When γ-InSe (space group R3m) (+1.12% shear, axes [11̄00] and [112̄0]) is calculated with r2SCAN+D3(BJ), the min. optical phonon freq. at Γ (imag. as negative) is 40.42 cm⁻¹. When VCo2Zn (space group P4/mmm) (+1.5% shear strain between [110] and [001]) is calculated with HSE06, the min. optical phonon freq. at Γ (imag. as negative) is 172.9 cm⁻¹. We ran r2SCAN+D3(BJ)-ATM on orthorhombic FrCs₃Br₄ (space group Cmmm) (biaxial ε∥ = -1.5%, (010) plane) and found that its min. optical phonon freq. at Γ (imag. as negative) is 19.86 cm⁻¹, its average high-frequency dielectric constant is 2.534 and its static refractive index n(0) averaged over directions is 1.592. We ran r2SCAN on monoclinic CuNiO₂ (space group C2/m) (biaxial ε∥ = +0.5%, (001) plane) (remark: doubtful) and found that its min. optical phonon freq. at Γ (imag. as negative) is 147.0 cm⁻¹. We ran HSE06 on LaTiAs2 (space group R-3m) and found that its min. optical phonon freq. at Γ (imag. as negative) is 126.8 cm⁻¹. We ran PBEsol on rhombohedral ordered Cd₀.₄Zn₀.₆S₀.₂Se₀.₈ (space group R3m) (biaxial ε∥ = -3%, (112̄0) plane) and found that its min. optical phonon freq. at Γ (imag. as negative) is 25.06 cm⁻¹. When B20 PdAl (+2.25% shear, axes [110] and [001]) is calculated with r2SCAN, the min. optical phonon freq. at Γ (imag. as negative) is 131.0 cm⁻¹. We ran PBEsol on LiPd2Ni9 (space group P-3m1) (on the lattice of LiPd2Cu9) and found that its min. optical phonon freq. at Γ (imag. as negative) is 95.97 cm⁻¹.